DFT results

crystal & symmetry & system & method & remark & direct non-radiative multiphonon capture cross-section for electrons at 300 K, defect initially in charge state -1 [cm²] \\
\hline
monoclinic HfO$_2$ & P2$_1$/c & substitutional Au impurity at the Hf site, spin-polarized, total moment 0 μB at charge state -1 and 1 μB at charge state -2 & r²SCAN + one-dimensional multiphonon theory with HSE06 coupling & other routes probably dominate; depends on where the coupling is taken; such values missed their lab check badly, and real capture can be far faster & 9.8e-20 \\